Simulation summary

Within r2SCAN+SOC, Zr2Mo3Ge4 (P21/c) (remark: doubtful: it includes the strain energy of another functional's geometry) is found to have an enthalpy of formation of -0.49 eV/atom.

Within DFT-r2SCAN, a neutral Ta vacancy in EuTaO4 (C2/c) (24-atom cell) is found to have a density of electronic states g(E) within roughly 0.4 eV on either side of the Fermi level of 0.494 states/eV per atom, a degree of spin polarisation around E_F of 96.92 %, a net magnetic moment of the simulation cell (spin only) of 19 Bohr magnetons and a maximum site-projected spin moment of 5.796 Bohr magnetons.

Within MS-PBEl, a Zr substitutional on W (site 2 of 3) in CrMoN5W3 (P3m1) (1/12 substitution) is found to have a density of electronic states g(E) within roughly 0.4 eV on either side of the Fermi level of 0.632 states/eV per atom.

A neutral Se-on-Te antisite (site 4 of 4) in MgSe2Te4Zn5 (P3m1) (36-atom supercell) was studied in DFT-r2SCAN, where its mean radial shift ⟨Δr⟩ of the defect's first neighbours (negative if inward) equals -0.134 Å and its maximum displacement of a host atom from its unrelaxed position equals 0.141 Å.

Within r2SCAN+SOC, the Cu2Si2Zr (1 0 0) surface (I4/mmm) (11.2 Å thick film) (remark: doubtful: it includes the strain energy of another functional's geometry) is found to have an E_surf of 1.84 J/m2.

C6NbSc3Ta2 (C2/m) was studied in DFT-PBEsol, where its incompressibility equals 245 GPa.

Within r2SCAN+D3(BJ), a neutral Zr vacancy (site 2 of 2) in Hf3Zr2SSe9 (P3m1) (45-atom cell) (remark: doubtful: the moment doesn't fit the electron count, so bands are partly filled on this k-mesh) is found to have a net magnetic moment of the simulation cell (spin only) of 2.304 Bohr magnetons and a maximum site-projected spin moment of 0.309 Bohr magnetons.

An Ag substitutional on Cd in cadmium selenide (Fm-3m) (1/16 substitution) was studied in PET-OMat-S (machine-learned potential), where its substitutional energy equals 1.10 eV.